At the rev-vdW-DF2 level, CCHCCHCHCC adsorbed on Ru(0001) (remark: this method missed its lab check) shows a formation energy (against CH4(g) and H2(g)) of 7.06 eV.